{"compound": "Na2NiF4", "space_group": "P21/c", "method": "r2SCAN meta-GGA", "maximum local magnetic moment [Bohr magnetons]": 1.69, "volume magnetization μ_0M [T]": 0.00, "energy advantage of parallel spin alignment over the best alternative arrangement [meV per magnetic atom]": -44}
{"compound": "Cs3Mo2Cl9", "space_group": "P-3m1", "system": "bands: r2scan", "method": "constrained RPA (on r2SCAN's bands without spin)", "Hubbard parameter U of the frontier d bands in the constrained random-phase approximation [eV]": 3.7, "on-site exchange interaction J of the frontier d bands in the constrained random-phase approximation [eV]": 0.31, "correlation strength U/W of the frontier d bands from constrained RPA": 4.61, "ratio of the intersite electron-transfer energy cost to the hopping-induced orbital broadening": 4.58}
{"compound": "MnB2O4", "space_group": "C2/c", "method": "r2SCAN+U", "mass density [g/cm³]": 3.95}
{"compound": "K2MgH4", "space_group": "I4/mmm", "method": "HSE06 hybrid DFT", "theoretical E_g^dir [eV]": 4.92, "mass density [g/cm³]": 1.61, "energy above the lowest-energy combination of other phases [meV per atom]": -6}
{"compound": "MnSiN2", "space_group": "Pna21", "method": "r2SCAN meta-GGA", "net magnetization [μB/atom]": 0.00}
{"compound": "iron(II) molybdate", "space_group": "F-43m", "method": "GGA-PBE", "mass density [g/cm³]": 2.32, "energy above the lowest-energy combination of other phases [meV per atom]": 5, "cohesive energy (E_coh) [eV/atom]": 5.66, "density of states at the Fermi level [per eV per atom]": 0.55, "experiment": "FeMoO4 (β (MnMoO4 type, monoclinic), C2/m): density = 4.368 g/cm³ (X-ray density)"}
{"compound": "CsKH2", "space_group": "P3m1", "method": "r2SCAN+rVV10", "theoretical bandgap energy [eV]": 3.09}
{"compound": "BaB2O3F2", "space_group": "P31m", "method": "HSE06 hybrid DFT", "mean atomic volume [Å³ per atom]": 11.0}
{"compound": "SrHfS2", "space_group": "P63/mmc", "method": "r2SCAN+rVV10", "bulk elastic modulus [GPa]": 100}
{"compound": "CaLa3Ni4O12", "space_group": "P-42m", "method": "HSE06 hybrid DFT", "bandgap calculated with the HSE06 hybrid functional [eV]": 0.00}
{"compound": "cobalt oxyfluoride", "space_group": "Pmmn", "method": "r2SCAN+U+rVV10", "net magnetization [μB/atom]": 0.00}
{"compound": "UAu5", "space_group": "F-43m", "method": "r2SCAN meta-GGA", "maximum local magnetic moment [Bohr magnetons]": 2.71, "magnitude of the spin polarization at the Fermi level [%]": 12}
{"compound": "Fe7RhH", "space_group": "I-4m2", "method": "r2SCAN meta-GGA", "net magnetization [μB/atom]": 2.20}
{"compound": "Ag5NiCl12", "space_group": "P-1", "method": "r2SCAN+U", "formation energy per atom [eV/atom]": -0.58}
{"compound": "KCr2Si2O8", "space_group": "C2/m", "method": "r2SCAN meta-GGA", "theoretical bandgap energy [eV]": 0.00}
{"compound": "RbCuI4", "space_group": "P42/m", "method": "r2SCAN meta-GGA", "mass density [g/cm³]": 4.41, "energy above the lowest-energy combination of other phases [meV per atom]": 85, "cohesive energy (E_coh) [eV/atom]": 2.22}
{"compound": "La2ZnNiO5", "space_group": "Ima2", "method": "r2SCAN+U", "net magnetization [μB/atom]": 0.00}
{"compound": "BeB2C2", "space_group": "P3m1", "method": "r2SCAN meta-GGA", "net magnetization [μB/atom]": 0.00}
{"compound": "SmNi2Ge2", "space_group": "I4/mmm", "method": "GGA-PBE", "bulk elastic modulus [GPa]": 116}
{"compound": "NaRhAs", "space_group": "P4/nmm", "method": "r2SCAN+rVV10", "mean atomic volume [Å³ per atom]": 18.6}
{"compound": "KAlSiS4", "space_group": "I-4", "method": "HSEsol", "net magnetization [μB/atom]": 0.00}
{"compound": "LaAuOS", "space_group": "P4/nmm", "method": "r2SCANh", "net magnetization [μB/atom]": 0.00}
{"compound": "SrAl2", "space_group": "I41/amd", "method": "GGA-PBE", "net magnetization [μB/atom]": 0.00}
{"compound": "Li14In5", "space_group": "R-3m", "method": "GGA-PBE", "net magnetization [μB/atom]": 0.00}